| Compound | Space group | Functional | Result |
|---|---|---|---|
| tetragonal Sc3ZrBi2 | P-4m2 | r2SCAN | states at Fermi level with spin-orbit coupling 0.82 per eV per atom |
| rhombohedral Cs2SrU3Se8 | R3m | r2SCAN+rVV10 | band centre from the valence band top (filled shells, Se 4p) -2.43 eV |
| trigonal TiNbCP | P-3m1 | r2SCAN | absorption of a small sphere in water (400 to 700 nm) 12 μm²/μm³; absorption of a small sphere in water (700 to 1350 nm) 4.7 μm²/μm³ |
| orthorhombic MoNiP | Pnma | r2SCAN | elastic constant (C44) 101 GPa; elastic constant (C55) 92.2 GPa; elastic constant (C66) 133 GPa |
| cubic Cs2RbWF6 | Fm-3m | r2SCAN+U | sizes of spin moments (with spin-orbit coupling, W) 1.48 μB; net spin moment (with spin-orbit coupling) 2.96 μB per formula unit |
| trigonal Li2PoBr6 | P-31m | r2SCAN+rVV10 | electron density of states mass 1.4 m_e; effective density of conduction states at 300 K 4e+19 per cm³; distance to the next conduction band 0.06 eV; hole mass 2.0 m_e; hole density of states mass 4.2 m_e; effective density of valence states at 300 K 2.2e+20 per cm³ |
| monoclinic Ti4GeSi3 | P2_1/m | r2SCAN | unscreened plasma energy of free electrons 2.32 eV; least unscreened plasma energy over polarisations 2.26 eV; lowest plasmon 18.91 eV; sunlight absorbed by an opaque piece 46 %; daylight through a 10 nm film 27 %; width of hyperbolic range 0.00 eV |
| monoclinic CsEuAsS3 | P2_1/c | r2SCAN+rVV10 shifted to the HSE06 gap | calculated onset above band gap 0.03 eV; onset of direct absorption at 10 per μm 2.26 eV; direct absorption at 589 nm 1.0 per μm; efficiency of an ideal solar cell 0.5 μm thick by direct absorption 20.2 % |
| La4Pd3Sn | Pmm2 | r2SCAN | electrons per atom (filled shells, Sn 5s) 1.3; band centre from the Fermi level (filled shells, Sn 5s) -7.34 eV; electrons per atom (filled shells, Sn 5p) 2.9; band centre from the Fermi level (filled shells, Sn 5p) -1.87 eV |
| CaPtInSn | Cmc21 | r2SCAN | electrons per atom (filled shells, Sn 5s) 1.4; band centre from the Fermi level (filled shells, Sn 5s) -7.78 eV; electrons per atom (filled shells, Sn 5p) 3.0; band centre from the Fermi level (filled shells, Sn 5p) -3.27 eV |
| K5WO6 | C2/m | r2SCAN | magnetisation 0.057 T; spin polarisation at Fermi level -100 % |
| monoclinic Tl4CrBr7 | C2/m | r2SCAN+U+rVV10 | states at Fermi level with spin-orbit coupling 0.16 per eV per atom |
| tetragonal MoPd9Cu2 | P4/mmm | r2SCAN | colour CIELAB (L*) 85; colour CIELAB (a*) 1; colour CIELAB (b*) 0.00; colour CIELAB (C*) 1 |
| orthorhombic CaPtZn3 | Cmcm | r2SCAN | interband ε2 (3 eV) 5.1; interband ε2 (5 eV) 4.8 |
| Ba2Zn2P3 | C2/m | r2SCAN+rVV10 | energy above hull 29 meV/atom; cohesive energy 3.58 eV/atom; density 4.89 g/cm³ |
| LiV6O13 | C2/m | r2SCAN+U | permittivity at 633 nm (ε1) 4.5; permittivity at 633 nm (ε2) 2.5 |
| rhombohedral UCo3 | R-3m | r2SCAN | mean Bader basin volume (U) 18.8 Å³; mean Bader basin volume (Co) 12.1 Å³ |
| orthorhombic MnFe14Ge | Cmmm | r2SCAN | states at the Fermi level per eV per atom of its element (Mn 3d) 0.81; states at the Fermi level per eV per atom of its element (Fe 3d) 0.58; states at the Fermi level per eV per atom of its element (Ge 4s) 0.059; states at the Fermi level per eV per atom of its element (Ge 4p) 0.19 |
| tetragonal Sc2CuAu2ZnAl2 | P-4m2 | r2SCAN | absorption of a small sphere in water (400 to 700 nm) 17 μm²/μm³; absorption of a small sphere in water (700 to 1350 nm) 4.5 μm²/μm³ |
| orthorhombic WRh2Pt | Amm2 | r2SCAN | permittivity at 633 nm (ε1) 14; permittivity at 633 nm (ε2) 42 |
| monoclinic LaCuAl11 | C2/m | r2SCAN | formation energy -0.16 eV per atom |
| tetragonal ScZr2AlN | P4/mmm | r2SCAN | mean Bader charge (Sc) 1.43 e; mean Bader charge (Zr) 1.14 e; mean Bader charge (Al) -1.63 e; mean Bader charge (N) -2.08 e |
| tetragonal Ir4InSn6 | I-42m | r2SCAN | mean Bader basin volume (Ir) 22.8 Å³; mean Bader basin volume (In) 21.5 Å³; mean Bader basin volume (Sn) 20.4 Å³ |
| orthorhombic NaSc(SeO3)2 | Pnma | r2SCAN | mean Bader charge (Na) 0.91 e; mean Bader charge (Sc) 2.18 e; mean Bader charge (Se) 2.09 e; mean Bader charge (O) -1.21 e |